Compound, Symmetry, Case, Theory, Remark, Result, experiment
hexagonal CsMgCl3, -, -0.75% uniaxial strain along [0001], r2SCAN+rVV10, -, harmonic mean of the directional hole effective masses 1.813 m_0; E(ε) − E(0) 0.413 meV/atom; applied uniaxial stress (σ > 0 for tension) -0.487 GPa, -
RbZn2AsSe, I-4m2, -, DFT (r2SCAN), doubtful: the gap is so narrow that the bands may be crossed or inverted, calculated lowest direct bandgap 0.095 eV, -
cubic Mg4TiSnO8, F-43m, -, HSEsol, -, calculated lowest direct bandgap 4.657 eV, -
rock-salt CaSe, -, +1.5% uniaxial strain along [110], PET-OMat-S+D3(BJ) (machine-learned potential), -, mean atomic volume 25.5 A^3/atom, -
zinc-blende InP, F-43m, -, GW (G₀W₀@PBE), -, calculated band-gap energy 1.28 eV, band gap = 1.35 eV (300 K)
trigonal GaAl5P3As3, P3m1, -, PET-OMat-S (machine-learned potential), -, c44 37.97 GPa; isotropic Poisson ratio (VRH) 0.252; empirically estimated Vickers hardness 6.489 GPa; longitudinal sound velocity vl (polycrystalline) 6.312 km/s; polycrystalline shear wave velocity 3.632 km/s; Debye temperature derived from elastic moduli 427.3 K, -
8H-ZnS, -, "+2.4% biaxial strain in the (0001) plane, other dimensions held", DFT (r2SCAN), -, effective mass of electrons 0.19 m_0, unstrained ZnS (phase not stated): electron mass = 0.28 m_e (at Γ)
cubic SnS2O6, Pa-3, -, DFT (r2SCAN), -, calculated lowest direct bandgap 3.007 eV, -
monoclinic GaAl3As4, Cm, Cm order with 46% unlike pairs, hybrid DFT (HSE06), -, calculated band-gap energy 2.11 eV, "Ga0.25Al0.75As (alloy, F-43m): band gap = 2.0 eV (300 K, indirect, Schottky barrier photoresponse)"
hexagonal Lu2Sc2Si3, P-6m2, at 6 GPa, DFT-PBEsol, -, mean atomic volume 22.7 A^3/atom, -
monoclinic ZnAl6SnN8, Pm, -4.5% uniaxial strain along [010], SevenNet-l3i5 (machine-learned potential), -, mean atomic volume 11.1 A^3/atom, -
HgZnS2, P4/mmm, -, PET-OMAD-S (machine-learned potential), without LO-TO splitting, maximum zone-center phonon frequency (no LO-TO splitting) 300 cm-1, -